DFT results

r²SCAN predicts that Pt2Co3Ni2Al7 (P2/m) has a mean separation ⟨d⟩ between nickel and its 8 closest neighbors of 2.505 Å and a mean separation ⟨d⟩ between cobalt and its 8 closest neighbors of 2.499 Å. PBEsol predicts that Co5Fe6NiPt2 (Amm2) has a mean separation ⟨d⟩ between nickel and its 8 closest neighbors of 2.425 Å.